formula; space group; functional; absorption of a small sphere in water (400 to 700 nm) [μm²/μm³]; absorption of a small sphere in water (700 to 1350 nm) [μm²/μm³]
Ru5Ir3; Pmm2; DFT (r2SCAN); 5.9; 2.9
SrLa2Ru; R3m; DFT (r2SCAN); 18; 6.1
Mg8Pt2Ag; Imm2; DFT (r2SCAN); 20; 3.1
Ce5Al; P6/mmm; DFT (r2SCAN); 12; 3.2
BaAu3Sn; P4/nmm; DFT (r2SCAN); 24; 6.7
Nb4VB6; Cmmm; DFT (r2SCAN); 13; 5.1
CaLaIrCu; Amm2; DFT (r2SCAN); 19; 5.7
Ba2Pt2Zn; Immm; DFT (r2SCAN); 19; 9.0
CaLa2Ni4In2; C2/m; DFT (r2SCAN); 18; 6.0
Y2Pd4ZnAl3; P-4m2; DFT (r2SCAN); 37; 3.7
Ca2Rh3Ir2B4; Fmmm; DFT (r2SCAN); 17; 5.1
AcAuGa6; P4/mmm; DFT (r2SCAN); 10; 4.7